formula & symmetry & case & theory & result \\
\hline
MgPd4In3 & I4/mmm & Zn substituting for Mg, 1 in 4 & N12 & density of states within about 0.4 eV of the Fermi level 0.347 states/eV per atom \\
Ti$_3$VS$_8$ & Immm & - & DFT (PBEsol) & density of states within about 0.4 eV of the Fermi level 0.460 states/eV per atom; spin polarisation near the Fermi level 4.37 %; highest zone-centre vibration of the computed cell 407.6 cm⁻¹; largest spin moment on one atom 0.096 μB \\
TiTaSn$_4$ & I4/mcm & - & mBEEF & density of states within about 0.4 eV of the Fermi level 0.586 states/eV per atom \\
ScMnRh$_2$ & Fm$\bar{3}$m & - & DFT (PBEsol) & density of states within about 0.4 eV of the Fermi level 0.460 states/eV per atom; spin polarisation near the Fermi level 41.87 %; largest spin moment on one atom 3.662 μB \\
Zr5Co2Ga & I4/mcm & Zn substituting for Ga, 1 in 4 & HSE06 hybrid DFT & density of states within about 0.4 eV of the Fermi level 0.678 states/eV per atom \\
Sc$_5$Sn$_2$Sb & I4/mcm & neutral H$_{i}$ defect, periodic cell with 32 atoms & r²SCAN+SOC & density of states within about 0.4 eV of the Fermi level 1.027 states/eV per atom \\
Hf$_2$TaS$_3$Te$_3$ & - & 2D form & r²SCAN-L & density of states within about 0.4 eV of the Fermi level 0.424 states/eV per atom \\
RuNiCu8Al2 & P3m1 & neutral Ru-on-Cu antisite (site 8 of 8), 36-atom cell & optPBE-vdW & density of states within about 0.4 eV of the Fermi level 0.582 states/eV per atom \\